Simulation summary

Q: What does PBEsol give for zinc-blende SiGe (F-43m) (-0.5% uniaxial strain parallel to [110])?
A: The strain energy per atom is 0.252 meV atom⁻¹ and the uniaxial tensile stress (negative in compression) is -0.753 GPa.

Task: estimate the EAM (force field) result for Ni3Pb (Pm-3m).
Answer: lowest Γ-point phonon frequency excluding acoustic modes (imaginary reported as negative) 26.29 cm-1

Task: estimate the PET-OMat-S (machine-learned potential) result for TlCu2InCl6 (R-3) (at 1 GPa).
Answer: lowest Γ-point phonon frequency excluding acoustic modes (imaginary reported as negative) 35.49 cm-1

Q: What does PET-OMAD-S (machine-learned potential) give for TiSi (P4/mmm) (on the lattice of TiAl)?
A: The lowest Γ-point phonon frequency excluding acoustic modes (imaginary reported as negative) is 176.8 cm-1.

Q: What does PET-OMat-S (machine-learned potential) give for Bi2O2S (P-3m1) ((0001) biaxial strain, ε = +1%)?
A: The strain energy per atom is 1.480 meV atom⁻¹ and the mean in-plane stress σ∥ (positive = tensile) is 1.246 GPa.

Task: estimate the HSE12s result for CaAg2Se2 (P-3m1).
Answer: calculated Eg^dir 1.636 eV

Q: What does LAK give for Sn2TiSiO6 (R3) (in the Sn2HfSiO6 lattice)?
A: The calculated Eg^dir is 1.491 eV.

Task: estimate the vdW-DF2 result for Ag2HfCl6 (P-31m).
Answer: modulus of rigidity (Hill average) 4.97 GPa, VRH Young's modulus 13.65 GPa, elastic stiffness constant C11 35.87 GPa, elastic stiffness constant C12 21.54 GPa, elastic stiffness constant C13 7.46 GPa and elastic stiffness constant C33 24.45 GPa

Task: estimate the MACE-MPA-0 (machine-learned potential) result for SrGdO4 (Cm) (in the SrLaO4 lattice).
Answer: lowest Γ-point phonon frequency excluding acoustic modes (imaginary reported as negative) 81.61 cm-1

Task: estimate the r2SCAN result for TiRuPdPt (Pmmm).
Answer: calculated energy band gap 0.00 eV

Task: estimate the GFN1-xTB (tight binding) result for 1T-NbSe2 (+1.5% uniaxial strain parallel to [1-100]).
Answer: lowest Γ-point phonon frequency excluding acoustic modes (imaginary reported as negative) 99.39 cm-1

Q: What does LDA give for BaSrZnSi (R3m) (on the lattice of BaSrZnAl)?
A: The density of electronic states g(E) within roughly 0.2 eV on either side of the Fermi level is 0.524 states/eV per atom and the average electron speed at the Fermi level is 2.791 10⁵ m/s.

Task: estimate the PBEsol result for SrCaPb2TeSe2S (Pm).
Answer: harmonic mean of the directional hole effective masses 0.323 m_e, modulus of rigidity (Hill average) 26.81 GPa, VRH Young's modulus 67.92 GPa, maximum zone-centre vibrational frequency of the computational cell 202.3 cm-1, alloy formation enthalpy from the Pm parent compounds SrCaPb2TeS3 and SrCaPb2TeSe3 -12.90 meV atom⁻¹ and Poisson's ratio (Hill) 0.267

Q: What does HSE06 give for Mg2YSi2 (P4/mmm) (-0.8% biaxial strain in the (001) plane)?
A: The average volume per atom is 19.8 Å^3/atom.

Q: What does vdW-DF2 give for C15b MgLaNi4?
A: The average volume per atom is 16.5 Å^3/atom.

Q: What does PBEsol give for LaPt4Zn (F-43m)?
A: The bulk modulus K is 177 GPa.